[DFT-r2SCAN] alpha-LiAlO2 in R-3m: high-frequency dielectric constant = 2.91, lowest optic-mode frequency ω_opt,min = 258 1/cm, top of the phonon spectrum at Γ with the LO–TO correction applied = 856 1/cm, inverse effective dielectric constant (1/ε∞ − 1/ε_0) = 0.253
[DFT-r2SCAN] rhombohedral Hf2MoTc3 in R-3m, #166: total magnetic moment per atom = 0.0 Bohr magnetons per atom
[r²SCAN+rVV10] rhombohedral Ba2NaO in R-3m, #166: ρ = 3.78 g cm⁻³, energy relative to the most stable decomposition products = 112 meV atom⁻¹, atomisation energy per atom = 3.43 eV/atom, density of states at the Fermi energy = 0.65 per eV per atom
[DFT-PBEsol] trigonal K2Li5Sb2 in P-3m1, #164: ΔEf = -0.5 eV/atom
[at 1064 nm, r²SCAN carried to HSE06's gap by Miller's rule] Cd2B5O9At·H2O in P1: d_max at 1064 nm for E(2ω) ∥ E(ω) = 5.53 pm/V, orientationally averaged second-order non-linear coefficient d for a 1064 nm pump = 3.32 pm/V, phase-matched figure of merit d_eff²/n³ at 1064 nm = 1.64 pm²/V², largest phase-matchable effective SHG coefficient at 1064 nm = 3.23 pm/V
[DFT-r2SCAN] trigonal HMgNTi2 in P3m1, #156: ΔEf = -0.9 eV/atom
[r²SCAN+rVV10] cubic PbSe4Sr3 in Pm-3m, #221: ρ = 5.43 g cm⁻³, energy relative to the most stable decomposition products = -1 meV atom⁻¹, atomisation energy per atom = 4.43 eV/atom
[DFT-r2SCAN] tetragonal F7LaSr2 in I4, #79: ρ = 4.95 g cm⁻³, energy relative to the most stable decomposition products = 15 meV atom⁻¹, atomisation energy per atom = 5.70 eV/atom